CH₃CH₂OH(a) → CH₃CH₂O(a) + H(a) on Ru(0001) precovered with 1.3 1,5-COD/nm², 1.59 nm² cell, cod: 1,5-cyclooctadiene by optB88-vdW//rev-vdW-DF2 (remark: the same calculation in rev-vdW-DF2 missed its lab check on clean surfaces' barriers; any barrier to entering the layer is left out) => energy of the transition state relative to the gas-phase reactant -0.11 eV
reaction MoH2(EtCp)2* → MoH2(EtCp)* + (EtCp)* on Mo(110) precovered with 9.1 H per nm², slab cell with a surface area of 1.75 nm² by optB88-vdW//rev-vdW-DF2 (remark: the same calculation in rev-vdW-DF2 missed its lab check on clean surfaces' barriers; only an estimate, as no saddle converged) => energy of the transition state relative to the gas-phase reactant -3.79 eV, energy of the transition state less that on the clean surface, both relative to the gas 0.52 eV
reaction chd* → cyclo[CH2CHCHCHCHCH]* + H* on Rh(111) precovered with 1.9 (EtCp) per nm², 1.57 nm² cell, chd: 1,3-cyclohexadiene by RPBE//rev-vdW-DF2 (remark: any barrier to entering the layer is left out) => energy of the transition state relative to the gas-phase reactant 0.23 eV
reaction Ir(C2H4)2(Cp)* → Ir(cyclo[CCHCHCHCH])(C2H4)2* + H* on Ir(211) precovered with 7.7 NH per nm², slab cell with a surface area of 1.82 nm² by r²SCAN+rVV10//rev-vdW-DF2 (remark: the same calculation in rev-vdW-DF2 missed its lab check on clean surfaces' barriers; any barrier to entering the layer is left out) => energy of the transition state relative to the gas-phase reactant -0.64 eV